DFT results

| Crystal | Space group | Case | Method | Remark | Result |
|---|---|---|---|---|---|
| BaPtBiO6 | P312 | S substituting for O, 1 in 18 | PBEsol | - | electronic density of states near the Fermi level (within about 0.4 eV) 0.582 states/eV per atom |
| Cd2HfSnO6 | R3 | Bi replacing Sn, 1 in 4 | PET-OMat-S+D3(BJ) (machine-learned potential) | - | substitution energy 2.7 eV |
| Cu8In3Sn | Cm | neutral Cu vacancy (site 4 of 4), 36-atom cell, from the pure elements | SG4 | doubtful: it includes the strain energy of another functional's geometry | formation energy E_f 1.0 eV |
| Ba4IrCuZn2 | P-6m2 | neutral Cu vacancy, 32-atom cell, from the pure elements | PET-OMat-S (machine-learned potential) | - | formation energy E_f 0.3 eV |